DFT results

With DFT-r2SCAN, we obtain for the (110) face of Co (Fm3̄m, No. 225) (top layer Co, then Co) a change in distance of the outermost Co atoms from the slab midplane on relaxation of -0.16 Å.
Calculations on the (110) face of chalcopyrite BeSiN₂ (top layer BeSiN₂, then BeSiN₂, from the bulk band edges) with DFT-r2SCAN yield an E_vac − E_CBM of 2.93 eV.